Simulation summary

Formula, Symmetry, Case, Method, Remark, Result
CF4 adsorbate on the clean (111) surface of palladium, -, "adsorbed without dissociation, 0.95/nm²", r²SCAN+rVV10, -, shortest nonbonded distance from adsorbate F to surface Pd 3.08 Å; largest change in C-F bond length on adsorption -0.003 Å
monolayer WSe2, -, "one impact of a neutral 25 eV Kr atom, normal incidence, on a line 0.51 Å from Se at the top and 1.48 Å from W 1.7 Å below the top, slab at 0 K, depth measured down from the highest host atom, negative above it", r²SCAN molecular dynamics, "one trajectory, not a mean", gain in potential energy (at 478.8 fs) 13.98 eV
Mo3Si, Pm-3n, "free-standing 1.16 nm thick (100) film, 9 atomic planes, Mo/Si termination top and bottom", PBEsol on rescaled r²SCAN geometries, -, density of states at the Fermi level 0.591 states/(eV atom)
the reaction chd* → cyclo[CH2CHCHCHCHCH]* + H* on Mo(110) precovered with 3.6 N(CH3)2 per nm², -, "1.12 nm² cell, chd: 1,3-cyclohexadiene", rev-vdW-DF2, "the layer rearranges into a higher form than its reference, and a lower one may exist", C-H distance in the transition state (breaking bond) 1.49 Å; magnitude of the transition state's imaginary frequency (rigid slab) 787 cm-1; net Bader charge on the adsorbate in the transition state -1.19 e; zero-point correction to the forward barrier -0.12 eV
NiAl, Pm-3m, "randomly placed Si atoms on Al sites, Al-site fraction 24%, overall site fraction 11.8/100", PBEsol, -, typical distance from Si to the nearest Si 2.94 Å; typical distance from Si to the nearest Al 2.81 Å; typical distance from Si to the nearest Ni 2.36 Å; typical distance from Al to the nearest Al 2.80 Å; typical distance from Al to the nearest Ni 2.45 Å; typical distance from Ni to the nearest Ni 2.73 Å
adsorbed SiH2Cl2 on Si-terminated TaSi2(10-12) carrying 15.7 pre-adsorbed F per nm², -, surface cell area 1.53 nm², r²SCAN+rVV10//rev-vdW-DF2, the same calculation in rev-vdW-DF2 missed its lab check on clean surfaces; the surface itself rearranges; the layer rearranges into a lower form than its reference; it may split as it lands; an adsorbed state may be short-lived; the search may have missed a lower arrangement of the layer; may include a further rebuilding of the surface; it binds differently on the clean surface, change in adsorption energy from the clean surface (positive if weaker) 0.53 eV
tetragonal P4mm KNbO3(001) slab between two Ni-terminated NiAl(001) contacts held at the same potential, -, "16 cation planes thick, ending in NbO2 below and KO above, CsCl-type NiAl strained to fit the film, abrupt single-domain model, polarized toward the top interface, reached by spontaneous reversal from the opposite polarity, planes counted from the interface that the polarization points away from", r²SCAN+rVV10, not checked against measurements, mean cation Bader charge in cation plane 7 2.85 e; mean cation Bader charge in cation plane 8 0.83 e; mean cation Bader charge in cation plane 9 2.85 e; mean cation Bader charge in cation plane 10 0.83 e; mean cation Bader charge in cation plane 11 2.85 e; mean cation Bader charge in cation plane 12 0.83 e
"(Mg, Si) co-doped layered hexagonal AlN with 16.7% Mg and 16.7% Si on the cation sites, layers held flat", -, "on a wurtzite-phase (0001) template at -3% epitaxial strain, single quasirandom Al32Mg8Si8N48 supercell", r²SCAN+rVV10, not checked against measurements, lattice constant a 3.023 Å; lattice constant c 4.921 Å
amorphous In-Ga oxide (In:Ga = 2:1), -, "O atom (bonded to 1 In and 2 Ga; 3.38 Å from the defect) at an O vacancy (charge +2; the missing O was bonded to 3 In and 1 Ga; nearest metals In at 2.4 Å, Ga at 2.5 Å, In at 2.5 Å, In at 2.6 Å and Ga at 3.3 Å)", HSE06 on r²SCAN geometries, such values missed their lab check; a learned potential made the glass; includes a lasting rearrangement of the glass, quadrupole coupling C_Q of ¹⁷O 6.31 MHz
wurtzite AlN, P63mc, "Ca on Al's site next to Ti on Al's site, in its lowest form at each charge", DD-r²SCAN, its two charges lie on unlike sites or axes; not checked against measurements, transition level above valence band (+1/0) 1.09 eV; pressure coefficient of the transition level's height above the valence band (+1/0) 0 meV/GPa; pressure coefficient of the transition level's depth below the conduction band (+1/0) 44 meV/GPa
*SiH3SiHSiH3 → *SiH3SiH + *SiH3 on the Si-terminated (110) facet of Mo5Si3, -, -, rev-vdW-DF2, -, Si-Si distance in the transition state (breaking bond) 3.86 Å; magnitude of the transition state's imaginary frequency (rigid slab) 48 cm-1; net Bader charge on the adsorbate in the transition state -0.36 e; zero-point correction to the forward barrier 0.02 eV
HfSiO4, I4_1/amd, "zinc atom occupying a hafnium lattice site, charge -1, spin 1/2, about Cs symmetry, nucleus: Hf with 8 O at 2.08 to 2.30 Å, 2.16 Å from the atom with the most spin", r²SCAN on HSE06 geometries, this charge is never the stable one; the isotropic part lacks core polarization, isotropic ¹⁷⁷Hf hyperfine coupling a -14.2 MHz; axial ¹⁷⁷Hf hyperfine coupling b (A∥ = a + 2b) -0.44 MHz
gaseous NbF3Cl2, -, name: dichlorotrifluoroniobium, G0W0@ωB97X-D3(BJ)//ωB97X-D3(BJ), not checked against measurements, "binding energy of occupied level 13 (counted from the highest, with levels of like energy grouped) 25.5 eV; binding energy of occupied level 14 (counted from the highest, with levels of like energy grouped) 35.6 eV; binding energy of occupied level 15 (counted from the highest, with levels of like energy grouped) 36.6 eV"
bare Al(111), -, "band of the symmetric Si-C stretch of CH3 bonded to Si (one mode per cell) at the reacting site after the step SiMe3* → SiMe2* + Me* (earlier: SiMe3(NMe2) dissociates at its bond to NMe2), 1.1 nm² cell", r²SCAN+rVV10, the product may have lower forms, mean length of the stretching bonds 1.920 Å; Cartesian force constant between the bond's two atoms (along the bond) 10.5 eV/Å²; share of the named motion in the band 75 %
reaction AlH3(N(CH3)3)* → AlH2(N(CH3)3)* + H* on Ru(0001) precovered with 2.5 acac per nm², -, "1.59 nm² cell, acac: acetylacetonate", harmonic transition-state theory on optB88-vdW//rev-vdW-DF2, "the same calculation in rev-vdW-DF2 missed its lab check on clean surfaces' barriers; may be too fast, as any rise to the separated fragments isn't counted", "log10 of the forward rate constant in s⁻¹ (200 °C) 12.2; log10 of the forward rate constant in s⁻¹ (300 °C) 12.5; log10 of the forward rate constant in s⁻¹ (400 °C) 12.6; log10 of the reaction probability per collision from the gas (300 °C, if the layer doesn't block it) 0.0"
the reaction CF4* → CF3* + F* on Co(0001), -, -, harmonic transition-state theory on rev-vdW-DF2, this method missed its lab check on barriers, "log10 of the forward rate constant in s⁻¹ (200 °C) -2.4; log10 of the forward rate constant in s⁻¹ (300 °C) 0.3; log10 of the forward rate constant in s⁻¹ (400 °C) 2.3; log10 of the backward rate constant in s⁻¹ (300 °C, per site at unit coverages) -3.8; log10 of the reaction probability per collision from the gas (300 °C) -13.2"
ZrSi2, Cmcm, oxygen interstitial, r2SCAN, not checked against measurements, "formation energy relative to that of O's most stable site (extreme Si-rich limit, where a native defect costs no energy) 0.63 eV"
V2N, P-31m, "silicon diffusion by exchange with a vacancy, replacing vanadium, with a vanadium-site vacancy as its partner", optB86b-vdW on r²SCAN geometries, not checked against measurements; activation energies built on it missed their lab check, migration barrier (along [001]) 2.62 eV; upper bound on the migration barrier (in all three dimensions) 2.86 eV; top of the highest hop in which the guest moves (above the lowest guest-vacancy pair) 2.47 eV
GaP, -, "phosphorus on the gallium site, charge +1, spin 1/2, about C3v symmetry, nucleus: P with 1 P at 2.25 Å and 3 Ga at 2.39 to 2.43 Å, 3.92 Å from the atom with the most spin, mean of 3 alike", DD-PBE0 on HSE06 geometries, -, net spin on the atom (in its Voronoi cell) 0.063 electrons
CH3 adsorbed on Rh(111) precovered with 1.9 (EtCp) per nm², -, 1.57 nm² cell, optB88-vdW//rev-vdW-DF2, the same calculation in rev-vdW-DF2 missed its lab check on clean surfaces; the clean surface's cell may differ in width, change in adsorption energy from the clean surface (positive if weaker) 0.01 eV
a-Al3O3N, -, "reaction Al-N + H2 → Al-H + H-N of one molecule with one Al-N bond, at one 1.89 Å bond picked as typical, with the attacked Al bonded to 1 O and 3 N, and the leaving N to 4 Al at angles of 82°, 88° and 114° to the bond, with the molecule beside it, before it reacts", r²SCAN+rVV10, a learned potential made the glass, Bader charge of the attacked Al 2.42 e; Bader charge of the leaving N -2.36 e; Bader charge of the molecule's attacking H -0.12 e; Bader charge of the transferred H 0.00 e
adsorbed H2 on Al-terminated Al3Ta(110) carrying 10.0 pre-adsorbed C per nm², -, surface cell area 1.4 nm², rev-vdW-DF2, this method missed its lab check on clean surfaces; the surface itself rearranges; the layer rearranges into a lower form than its reference; may include a further rebuilding of the surface, adsorption energy (negative if bound) -0.05 eV; change in adsorption energy from the clean surface (positive if weaker) 0.01 eV
aqueous H2O2 oxidation of Si–H in SiF3-H with F⁻ present, -, "extra explicit H2O: 3, etchant: 1 M and preassociated, oxidation: multistep", DLPNO-CCSD(T)/CBS//B3LYP-D4 plus ωB97M-V/SMD solvation, this method missed its lab check, "Gibbs energy of the fourth transition state relative to the separated reactants (Si-F forms and H transfer, 25 °C) 31.0 kJ/mol; Gibbs energy of the fourth intermediate relative to the separated reactants (adduct, 25 °C) 25.3 kJ/mol; Gibbs energy of the fifth transition state relative to the separated reactants (H-O forms, Si-H breaks and O-O breaks, 25 °C) 47.3 kJ/mol; Gibbs energy of the product complex relative to the separated reactants (25 °C) -495.4 kJ/mol"
pair of Cl-on-S defects facing each other across a suspended 2H-WS2 monolayer, -, -, HSE06, such values missed their lab check, transition level above valence band (0/-1) 2.08 eV; transition level below conduction band (0/-1) 0.28 eV; transition level relative to the vacuum level (0/-1) -4.04 eV